{"formula": "Na3BiO4", "sg": "P2/c", "xc": "r²SCAN", "mean Bader basin volume (Na) [Å³]": 8.1, "mean Bader basin volume (Bi) [Å³]": 13.2, "mean Bader basin volume (O) [Å³]": 16.5}
{"formula": "Ag4CdSi2S7", "sg": "Cc", "xc": "r²SCAN", "hole mass (along b) [m_e]": 0.79, "hole mass (at 5° from c) [m_e]": 1.3, "hole mass (at 5° from the normal to the bc plane) [m_e]": 12}
{"formula": "Pd3Hg", "sg": "I4/mmm", "xc": "r²SCAN", "volume [Å³ per atom]": 16.1}
{"formula": "SrCePd2Sn4", "sg": "Amm2", "xc": "r²SCAN", "mean Bader basin volume (Sr) [Å³]": 20.2, "mean Bader basin volume (Ce) [Å³]": 24.2, "mean Bader basin volume (Pd) [Å³]": 23.6, "mean Bader basin volume (Sn) [Å³]": 28.3}
{"formula": "Ba3WP4", "sg": "Pbca", "xc": "HSE", "calculated band gap [eV]": 1.40}
{"formula": "ZrNiRuAl", "sg": "F-43m", "xc": "r²SCAN", "absorption of a small sphere in water (400 to 700 nm) [μm²/μm³]": 11, "absorption of a small sphere in water (700 to 1350 nm) [μm²/μm³]": 6.3}
{"formula": "YZr2Ga4", "sg": "I4/mmm", "xc": "r²SCAN", "nearest neighbours (Ga–Ga) [Å]": 2.63, "nearest neighbours (Zr–Ga) [Å]": 2.89, "nearest neighbours (Y–Ga) [Å]": 2.98}
{"formula": "SrCo2F6", "sg": "P-31m", "xc": "r2SCAN+U shifted to the HSE06 gap", "onset of direct absorption at 1 per μm [eV]": 5.14, "calculated onset above band gap [eV]": 0.06, "onset of direct absorption at 10 per μm [eV]": 7.97, "direct absorption at 589 nm [per μm]": 0.00, "efficiency of an ideal solar cell 0.5 μm thick by direct absorption [%]": 0.0}